Simulation summary

According to r2SCAN, C migration along the Σ9 (114)[1-10] symmetrical tilt grain boundary in fcc Cu (remark: this method missed its lab check) has an energy difference between substitutional C and the most stable state of C there of 0.75 eV and a relative energy of interstitial C, referenced to the most stable C state there of 0.00 eV.

According to G0W0@ωB97X-D3(BJ)//ωB97X-D3(BJ), gaseous NMe3 (name: trimethylamine) (remark: not checked against measurements) has an EB of occupied level 8 (numbered from the HOMO, degenerate levels grouped) of 23.0 eV and an EB of occupied level 9 (numbered from the HOMO, degenerate levels grouped) of 28.6 eV.

At the DD-RSH-CAM level, Bi substituting for Se (Bi_Se) in Ge₄Se₃S (P-1) (ordered compound, not a random alloy, Wyckoff site 2i, 3 × Ge at d_avg = 2.57 Å) (remark: a charge may not be stable; this method missed its lab check) shows a maximum stable charge state, q_max of 1 e and a lowest stable charge state of -1 e.

According to rev-vdW-DF2, breakdown of SiH₃SiH₂SiH₂ already adsorbed on Co/Si-terminated CoSi₂(110) into SiH₂SiH₂* and SiH₃* (remark: not checked against measurements; a bond is so stretched that an adsorbate may be little more than its pieces) has a ΔE_rxn (species adsorbed separately) of -0.92 eV.

At the r2SCAN molecular dynamics level, the N recoil in GaN (P6₃mc) (wurtzite, coordinated by 4 Ga, 192-atom supercell at 0 K, recoil direction about 3° from [11-20] and 38° from the direction to a bonded neighbor, impact parameter 0.2 Å with the N atom 3.2 Å ahead) (remark: not checked against measurements; may be off, as a trajectory didn't conserve energy well; from the kinematics of one head-on collision with a free atom) shows a lowest Xe ion impact energy that can deliver the threshold recoil for any residual damage of 43.1 eV and a minimum incident electron energy to transfer the threshold displacement energy (any surviving defect) of 88.1 keV.

At the r2SCAN ΔSCF on r2SCAN+rVV10 geometries level, a Br atom (bonded to Ti, and to Al of the surface; Br-Ti 2.63 Å, Br-surface Al 2.41 Å) of intact adsorbed TiBr4 on clean (0001)-oriented α-Al₂O₃ surface (areal coverage of 0.73 per square nanometer) (remark: not checked against measurements; partly dissociated, with a bond stretched by over 18%) shows a ΔBE(Br 3d5/2) vs. Br bonded to Ti in TiBr₄(g) of -1.13 eV, an initial-state contribution to the Br 3d5/2 core-level shift relative to Br bonded to Ti in gas-phase TiBr₄ of -0.39 eV and a Br 3d5/2 BE shift due to final-state effects, referenced to Br bound to Ti in TiBr₄ vapor of -0.74 eV.

According to r2SCAN, an O atom (bonded to 1 In and 3 Zn; 3.14 Å from the defect) at an O vacancy with one H 3.2 Å away (charge -1; as H on metal; the missing O was bonded to 4 Zn; the metals nearest to the vacant site are Zn at 1.5 Å, Zn at 1.6 Å, Zn at 2.0 Å, Zn at 2.7 Å and Zn at 3.2 Å) in amorphous In-Zn oxide (In:Zn = 1:3) (remark: such values missed their lab check; a learned potential made the glass; it may ionize in a larger cell; metals trap two of the electrons, and in HSE06 such forms are almost never as stable as charge +1) has a ¹⁷O quadrupole coupling constant (C_Q) of 1.75 MHz and an asymmetry ηQ of the quadrupole coupling tensor of 0.56.

At the ωB97M-V//ωB97X-D3(BJ) level, the gas-phase ion-pair formation e⁻ + NbPhCl4 → NbPhCl3⁺ + Cl⁻ + e⁻ (remark: not checked against measurements) shows a thermochemical threshold at 0 K of 6.61 eV.

According to HSE06, an As vacancy with 2 added H near the interface of Al₂O₃ on As-terminated In₀.₅Ga₀.₅As(001) (1.1 Å into the In₀.₅Ga₀.₅As from its upper (001) interface with Al₂O₃, arsenic-terminated (interface 1)) (remark: one site in one model; the passivant doesn't stay bonded at the defect; its depth differs with its charge) has a total spin magnetic moment (q = +4) of 1 μ_B and a Hirshfeld spin moment of the In atom carrying the most spin, charge state +4 of 0.42 μ_B.

At the HSE06 level, interstitial Pt in Pb2ZrTiO6 (R3m) (remark: a lower state may be missing; spin-orbit coupling matters here, and is left out; less sure for a partly filled d or f shell; a charge may not be stable; the host's gap is unsure; this method missed its lab check) shows a (+3/+4) thermodynamic transition level above the valence band edge of 1.11 eV, a (+3/+4) thermodynamic transition level below the conduction band edge of 2.81 eV, a (+2/+3) thermodynamic transition level above the valence band edge of 1.14 eV and a (+2/+3) thermodynamic transition level below the conduction band edge of 2.78 eV.

At the r2SCAN ΔSCF level, an In atom (neighbours O at 2.16, 2.19, 2.21, 2.24 and 2.36 Å; H at 1.94 Å; nearest metal In at 2.96 Å; 1.94 Å from the defect) at interstitial H (charge -1; as H on metal; nearest metals In at 1.9 Å, In at 2.1 Å, In at 2.9 Å, In at 3.3 Å and In at 3.4 Å) in amorphous In2O3 (remark: not checked against measurements; a learned potential made the glass; usually not the lowest form at this charge; without the cell's charged background, about 0.2 eV higher per unit of positive charge) shows an In 3d XPS binding energy shift vs. the mean over In atoms in the defect-free film of -0.02 eV.

At the PBEsol on HSE06 geometries level, P on Si's site next to Sc on Si's site in 4H-SiC (P63mc) (4H polytype, charge +1, spin 1/2, on the quasi-cubic site of Si and the quasi-cubic site of Si, about C1 symmetry, nucleus: Si with 4 C at 1.86 to 1.90 Å, 1.88 Å from the atom with the most spin) shows a Voronoi spin population of the atom of 0.009 electrons.

According to r2SCAN-D4/SMD//B3LYP-D4, the aqueous oxidation of the Al-As bond of AlCl2(H2O)-AsH2 (a cluster model of AlAs) by H2O2 (3 further explicit waters, etchant at 1 mol/L, multistep oxidation) (remark: this method missed its lab check; the change with temperature is unreliable; B3LYP-D4 and ωB97M-V disagree, so the saddle may be misplaced; the metal has fewer neighbors than in many solids, so may react far more easily than its film; the metal may hold too few waters; ωB97M-V's barriers on metals are below measured ones) has a log10 of the Eyring rate constant per bond (s⁻¹) at 80 °C and 1 M etchant of 7.2.

According to r2SCAN, TiO2 (I41/amd) (anatase structure, in shear on (001) along [010], other stresses relaxed) has a linear-elastic shear modulus of 51 GPa.

According to r2SCAN, an O atom (bonded to 1 In, 2 Ga and 1 Zn; 3.99 Å from the defect) at interstitial H (charge +1; as a hydroxyl; nearest metals Zn at 2.4 Å, In at 2.5 Å, Zn at 2.7 Å, In at 2.7 Å and Ga at 3.0 Å) in In-Ga-Zn oxide (amorphous, 2:1:3 metal atomic ratio) (remark: such values missed their lab check; a learned potential made the glass; includes a lasting rearrangement of the glass) has a ¹⁷O quadrupole coupling constant (C_Q) of 2.97 MHz and an asymmetry ηQ of the quadrupole coupling tensor of 0.83.

At the RPBE//rev-vdW-DF2 level, the dissociation of adsorbed CHCHCHCHCC into adsorbed CCHCHCHCC and H on Rh(100) shows a reaction barrier measured from the adsorbed reactant of 0.72 eV.